| Crystal | Symmetry | Case | Method | Calculated band gap [eV] |
|---|---|---|---|---|
| Ti6C5O | C2/m | - | r²SCAN | 0.00 |
| Hf3ZrN3 | R3m | (11-20) facet, 8.0-Å-thick slab | HSE12s | 0.00 |
| InAlPSb | P3m1 | (11-20) facet, 6.3-Å-thick slab | HISS | 1.40 |
| CaAl2Te4 | I422 | - | HSE | 2.07 |